Calculated properties

HSE06 on r2SCAN geometries run on underdense amorphous InGaZnO4 of density 4.75 g/cm³, O atom (bonded to 2 In and 1 Ga; 2.96 Å from the defect) at an O vacancy (charge 0; the missing O was bonded to 1 In, 1 Ga and 1 Zn; nearest metals In at 1.7 Å, Ga at 1.7 Å, Zn at 2.4 Å, Ga at 3.0 Å and Zn at 3.7 Å) (remark: such values missed their lab check; a learned potential made the glass) finished: ¹⁷O quadrupolar coupling constant C_Q = 5.07 MHz